{"formula": "pristine (001) facet of m-HfO2", "case": "surface Hf atom (bonded to 5 O, and to N of the adsorbate; 0.8 Å below the adsorbate-free surface's top heavy atom) beside intact adsorbed HNMe2, areal coverage of 0.95 per square nanometer", "xc": "HSE06 ΔSCF on r2SCAN+rVV10 geometries", "remark": "its lab check passed, but had no case like this; the surface is metastable, as it has a lower form; less sure for a transition metal in a compound", "Hf 4f7/2 binding energy shift relative to the substrate peak [eV]": 0.00}